DFT results

## amorphous SiO2 with an areal fluorine density of 4.1 atoms/nm², etch step (*O)2SiF2 + HF(g) + H2O(g) → (*O)SiF3 + *OH + H2O(g) (HF breaking the Si-O back bond, with H2O as the proton's relay), at the Si that starts bonded to F at 1.56, F at 1.58, O at 1.60 and O at 1.61 Å, whose 1.61 Å bond breaks, 1.45 nm² cell
RPBE//r²SCAN+rVV10 results
remark: not checked against measurements; one patch of a glass that a learned potential made; one site of one small amorphous model; the surface is metastable, as it has a lower form
co-adsorption energy of both molecules before reaction (negative if bound): -0.02 eV
reaction energy (from the separated reactants to the separated products): -0.10 eV
reaction energy (from the separated reactants to the adsorbed products, before desorption): -0.29 eV
desorption energy of the gaseous product: 0.19 eV

## Si(100)-(2×1), with one OH and one H on each dimer, and every OH on the same side of the row, etch step (*Si)2(*SiH)Si(OH) + HF(g) + H2O(g) → (*Si)2(*SiH)SiF + H2O(g) + H2O(g) (HF replacing OH, with H2O as the proton's relay), 1.18 nm² cell
ωB97M-V//r²SCAN+rVV10 with a CCSD(T) cluster correction results
remark: not checked against measurements
co-adsorption energy of both molecules before reaction (negative if bound): -1.34 eV
reaction energy (from the separated reactants to the separated products): -0.31 eV
reaction energy (from the separated reactants to the adsorbed products, before desorption): -1.07 eV
desorption energy of both gaseous products: 0.76 eV